Crystal; Space group; System; Method; Result
Ca2FeMoSb4; P-4m2; at a pressure of 6 GPa; revTPSS; net magnetization 0.3 Bohr magnetons per atom
L12 MnNi3; Pm-3m; -0.5% biaxial strain parallel to (111); MEAM (force field); "energy difference ΔE with respect to the unstrained lattice 0.589 meV/atom; direction-averaged in-plane stress σip (positive for tension) -1.692 GPa"